Calculated properties

At the HSE06 + SOC level, In₆Se₇ (space group P2₁/m, #11) shows an undoped Seebeck coefficient along the best-conducting direction at 300 K of 81 uV/K, an undoped Seebeck coefficient along the best-conducting direction at 600 K of -107 uV/K, an undoped Seebeck coefficient along the best-conducting direction at 900 K of -97 uV/K, an intrinsic S at T = 300 K along the principal axis with the second-largest σ of -155 uV/K, an intrinsic S at T = 600 K along the principal axis with the second-largest σ of 44 uV/K and an intrinsic S at T = 900 K along the principal axis with the second-largest σ of 13 uV/K.

According to r2SCAN meta-GGA, Li4Be3(PO4)3Br (space group P-43n) has a static ε_r of 5.

According to r2SCAN meta-GGA, Li2BaMg(PO4)2 (space group P-3) has a largest ω_LO among the polar modes of 1112 cm-1.

According to HSE06 + SOC, Sr2MgBiP (space group Cmc21) has an undoped thermopower S at 600 K with relaxation time inversely proportional to the DOS of 184 uV/K and an undoped thermopower S at 900 K with relaxation time inversely proportional to the DOS of 35 uV/K.

At the r2SCAN+U level, AgCuFeF₆ (space group C2/c, #15) (remark: without LO-TO splitting) shows a top zone-centre optical mode of 532 cm-1.

According to r2SCAN + SOC, holes in C (space group R-3m) (remark: The undoped crystal's own electrons and holes change the coefficient by 10 μV/K or more up to 10²⁰ per cm³ at 300 K, up to 10²⁰ at 600 K and up to 10²⁰ at 900 K, and the second set's often at heavier doping and lower temperature too. Those values, of which some even have their sign reversed, hang on the overlap, and on giving electrons and holes the same relaxation time. r2SCAN can close a real gap. HSE06 gives these bands no gap) has a maximum S²σ/τ at 300 K of 8.7 ×10¹⁰ W/(m K² s), a maximum S²σ/τ at 600 K of 14 ×10¹⁰ W/(m K² s) and a maximum S²σ/τ at 900 K of 26 ×10¹⁰ W/(m K² s).

At the r2SCAN + SOC level, electrons in TiTa(PO₄)₃ (space group R3c, #161) (remark: The electrons are so heavy that they may hop rather than move in bands, which the calculation assumes) shows an absolute Seebeck coefficient S(T = 600 K) at doping level N = 1e+18 cm⁻³ of -803 uV/K, an absolute Seebeck coefficient S(T = 600 K) at doping level N = 1e+19 cm⁻³ of -605 uV/K, an absolute Seebeck coefficient S(T = 600 K) at doping level N = 1e+20 cm⁻³ of -406 uV/K and an absolute Seebeck coefficient S(T = 600 K) at doping level N = 1e+21 cm⁻³ of -205 uV/K.

At the r2SCAN+rVV10 and r2SCAN level, AgAuAl2Te4 (space group I-4) shows a longitudinal e_max of 0.14 C/m², a maximum longitudinal piezoelectric coefficient d_33* of 2.8 pC/N, a largest shear component of the piezoelectric strain tensor of 7.5 pC/N, an unsigned hydrostatic piezo coefficient d_h of 0.0 pC/N, a maximum longitudinal piezoelectric voltage coefficient of 27.1 mV m/N and a maximum thickness-mode electromechanical coupling coefficient k_t² of 0.2 %.

According to r2SCAN meta-GGA, ZnMo₂O₇ (space group P2₁, #4) has a position of the strongest Raman peak of 953 cm-1, an integrated intensity of the strongest Raman line as a percentage of the total of 16, a scattering efficiency of the strongest Raman-active phonon of 190 ×10⁻⁹ per cm per sr, a total Raman scattering efficiency of 1200 ×10⁻⁹ per cm per sr and an isotropic average of the electronic dielectric tensor of 3.56.

At the r2SCAN meta-GGA level, ErVO₄ (space group I4₁/a, #88) shows a max. phonon frequency of 921 cm-1, a maximum longitudinal phonon frequency at the Gamma point of 921 cm-1, a centroid of the phonon DOS of 389 cm-1, a first-moment Debye temperature of 746 K, a largest frequency gap in the phonon band structure of 212 cm-1 and a ZPVE of 72.3 meV per atom.

According to r2SCAN+rVV10, LaSeCl (space group Pnma, #62) (evaluated at temperature T = 600 K) has an ω at 50% κ_ph accumulation (100 nm grains) of 59 cm-1 and an ω at 90% κ_ph accumulation (100 nm grains) of 126 cm-1.

At the r2SCAN+U and HSE06 level, CaBiCoO₅ (space group P2₁/c, #14) shows an electronic contribution to the dielectric constant of 4.22, an ε_ionic of 7.89, a refractive index of 2.05, a Δn of 0.425, a normal-incidence reflectance below the band gap of 0.119 and an optical polarizability of 15.0 Å³ per formula unit.

According to r2SCAN meta-GGA, collinsite (Ca₂Mg(PO₄)₂·2H₂O) (evaluated at temperature T = 300 K) has an intragranular κ_lat along the a axis (grain size 100 nm) of 3.6 W m⁻¹ K⁻¹, a lattice thermal conductivity along the b axis within a single 100 nm grain of 3.5 W m⁻¹ K⁻¹ and an intragrain lattice thermal conductivity along c for a grain size of 100 nm of 2.6 W m⁻¹ K⁻¹.

According to r2SCAN meta-GGA, wurtzite-stannite Ag₂ZnGeS₄ has a computed smallest valence-to-conduction band separation at the same k-point of 1.20 eV. In experiments on Ag2ZnGeS4 (tetragonal, I-42m), the band gap is 2.5 eV.

According to r2SCAN + SOC, electrons in RbErO₂ (space group R3̄m, #166) has an absolute Seebeck coefficient S(T = 900 K) at doping level N = 1e+18 cm⁻³ of -670 uV/K, an absolute Seebeck coefficient S(T = 900 K) at doping level N = 1e+19 cm⁻³ of -472 uV/K, an absolute Seebeck coefficient S(T = 900 K) at doping level N = 1e+20 cm⁻³ of -278 uV/K and an absolute Seebeck coefficient S(T = 900 K) at doping level N = 1e+21 cm⁻³ of -111 uV/K.

At the r2SCAN + SOC level, GaTe (space group R3̄m, #166) (remark: The undoped crystal's own electrons and holes change the coefficient by 10 μV/K or more up to 10¹⁸ per cm³ at 600 K and up to 10¹⁹ at 900 K, and the second set's often at heavier doping and lower temperature too. Those values, of which some even have their sign reversed, hang on the gap, and on giving electrons and holes the same relaxation time. r2SCAN usually makes a gap too narrow. HSE06 gives these bands a gap of 0.70 eV) shows an a-axis Seebeck coefficient α_a (undoped, T = 300 K) of -365 uV/K, an a-axis Seebeck coefficient α_a (undoped, T = 600 K) of -257 uV/K, an a-axis Seebeck coefficient α_a (undoped, T = 900 K) of -214 uV/K, a Seebeck tensor component S_cc at 300 K without doping of 285 uV/K, a Seebeck tensor component S_cc at 600 K without doping of 144 uV/K and a Seebeck tensor component S_cc at 900 K without doping of 95 uV/K.